compound & case & functional & remark & result \\
\hline
F on N's site near the interface of Si3N4 on the polar faces of GaN & 3.2 Å into the GaN from interface 1, the Ga face, (0001), of GaN against Si3N4 & r2SCAN & one site in one model; a metastable level in HSE06; the same calculation in HSE06 missed its lab check & trap energy E$_T$ − E$_V$ for the +2/+1 transition, with respect to the GaN valence band 2.06 eV; trap energy E$_T$ − E$_V$ for the +1/0 transition, with respect to the GaN valence band 1.83 eV \\
near-interface O vacancy in SiO$_2$/GaN(1$\bar{1}$00) & depth in a-SiO$_2$ = 0.7 Å, relative to interface 1 & TASK & one site in one model; the same calculation in HSE06 missed its lab check & trap energy E$_T$ − E$_V$ for the +1/0 transition, with respect to the GaN valence band 0.87 eV \\
an O vacancy near the interface of Al2O3 on GaN(0001) & 4.8 Å into the amorphous Al2O3 from interface 1, the Ga face, (0001), of GaN against Al2O3 & HSE06 & one site in one model; a metastable level; this method missed its lab check & trap energy E$_T$ − E$_V$ for the +1/0 transition, with respect to the GaN valence band 1.58 eV \\
H interstitial near the Al$_2$SiO$_5$/GaN(0001) interface & 5.0 Å into amorphous Al$_2$SiO$_5$ from interface 1, Ga face (0001) of GaN against Al$_2$SiO$_5$, bonded to 1 O at charge +1 and to 1 Si at charge -1 & TASK & one site in one model; one charge is only metastable; the H stays a proton, with its electrons on the stack's own atoms; the same calculation in HSE06 missed its lab check & trap energy E$_T$ − E$_V$ for the +1/0 transition, with respect to the GaN valence band 4.82 eV \\